Calculated properties

Within RPBE, an ordered alloy with boron at a site fraction x = 1/16 on the silicon sublattice of Si (elemental silicon) (space group Fd3̄m) (charge-neutral Si₁₅B cell with F4̄3m symmetry, sheared on the (111) plane in the [112̄] direction, remaining stresses relaxed to zero) (remark: not checked against measurements; earlier instabilities weren't tested) is found to have an ideal shear strength (first maximum of the true stress) of 7.98 GPa, a critical engineering shear strain at the stress peak of 31.5 % and a change in ideal shear strength relative to the pure host of 2.3 %. Within RPBE, an ordered alloy with boron at a site fraction x = 1/8 on the aluminum sublattice of AlN (aluminium nitride) (space group P6₃mc) (B4 parent lattice, cell formula Al₇BN₈, cell symmetry P3m1, total charge 0, shear plane (101̄0), shear direction [1̄21̄0], all other stresses zero) (remark: not checked against measurements; the functionals may not fail in the same way; earlier instabilities weren't tested; the crystal gives way abruptly) is found to have an ideal shear strength (first maximum of the true stress) of 13.6 GPa and a critical engineering shear strain at the stress peak of 12.5 %. C (carbon) (space group P6₃/mmc) (graphitic phase, sheared on the (0001) plane in the [11̄00] direction, remaining stresses zero) was studied in rev-vdW-DF2 (remark: the same calculation in r2SCAN+rVV10 missed its lab check; so low a stress is rough, and there may be a later peak), where its ideal shear strength (first maximum of the true stress) equals 0.21 GPa.